Calculated properties

A (100) slab of Al₈Si (space group I4/mmm, #139) (a half layer of Al₂Si termination above 3 Al) was studied in r2SCAN meta-GGA, where its surface energy per unit area equals 1.04 J/m^2.
A (010) slab of RuSbAs (space group Pmn2₁, #31) (Sb termination above Ru) was studied in r2SCAN meta-GGA, where its surface energy per unit area equals 1.21 J/m^2.
Within r2SCAN meta-GGA, a (001) slab of V₈GaC₄ (space group C2/m, #12) (a half layer of Ga termination above V) is found to have a surface energy per unit area of 2.51 J/m^2.
A (100) slab of Zr₄NiN₂ (space group Cmcm, #63) (Zr₄NiN₂ termination above Zr₄NiN₂) was studied in r2SCAN meta-GGA, where its surface energy per unit area equals 2.30 J/m^2.
Within r2SCAN meta-GGA, a (111) slab of Heusler YPd₂In (a half layer of In termination above Pd) is found to have a surface energy per unit area of 1.34 J/m^2.
The (110) surface of TiP2S6 (space group Fdd2) (ending in P over half a plane of S, 3 S and P) was studied in r2SCAN meta-GGA, where its surface energy per unit area equals 0.16 J/m^2.
A (101) slab of xenotime-type ScAsO₄ (Sc termination above 2 O) was studied in r2SCAN meta-GGA, where its surface energy per unit area equals 0.99 J/m^2.
A (001) slab of Er(OH)₂Cl (space group P2₁/m, #11) (Cl termination above H) was studied in r²SCAN+rVV10, where its surface energy per unit area equals 0.42 J/m^2.
A (0001) slab of SrIr₂O₆ (space group P3̄1m, #162) (a half layer of Sr termination above 3 O) was studied in r2SCAN meta-GGA, where its surface energy per unit area equals 0.89 J/m^2.
Within r2SCAN meta-GGA, a (001) slab of Ba₃NF₃ (space group P2₁/m, #11) (F termination above Ba) is found to have a surface energy per unit area of 0.36 J/m^2.
Within r2SCAN meta-GGA, the (101) surface of SrMgO2 (space group Pnma) (ending in Mg over O) is found to have a surface energy per unit area of 1.04 J/m^2.
Within r²SCAN+rVV10, a (111) slab of La₃MgO (space group Pm3̄m, #221) (a half layer of O termination above La₃Mg) is found to have a surface energy per unit area of 1.10 J/m^2.
A (001) slab of BaNiZrS₃ (space group Cmcm, #63) (a half layer of BaNiS termination above S) was studied in r2SCAN meta-GGA, where its surface energy per unit area equals 0.72 J/m^2.
A (101) slab of TiRh₄Zn₂Al (space group P4/mmm, #123) (a half layer of Zn termination above 2 Rh) was studied in r2SCAN meta-GGA, where its surface energy per unit area equals 2.51 J/m^2.
The (110) surface of NaHoGeO4 (space group Pnma) (ending in 2 O over GeO2) was studied in r2SCAN meta-GGA, where its surface energy per unit area equals 1.51 J/m^2.
A (100) slab of Ba₄In₂Te₂S₅ (space group P4/mbm, #127) (Te termination above BaS₂) was studied in r²SCAN+rVV10, where its surface energy per unit area equals 0.59 J/m^2.